Q: What does HSE06 hybrid DFT give for SnRh6Ti3Ge2 [Immm, #71]?
A: The volume per atom is 14.4 Å^3/atom.

Q: What does r2SCAN meta-GGA give for Pb2SnZn3As3Sb3 [Cm, #8]?
A: The volume per atom is 29.1 Å^3/atom.

Task: estimate the r2SCAN meta-GGA result for Ga2V12SiGe [Fm-3, #202].
Answer: volume per atom 13.3 Å^3/atom

Q: What does GGA-PBEsol give for NiVPt2Ge2 [P-4m2, #115]?
A: The volume per atom is 14.6 Å^3/atom.